cubic BaTiO3 [Pm-3m] by PET-MAD-S 1.6 (machine-learned potential) → total-energy difference E − E_P4mm 5.43 meV/atom
cubic PbTiO3 [Pm-3m], started as Pmmm by PBE+U → total-energy difference E − E_P4mm 33.47 meV/atom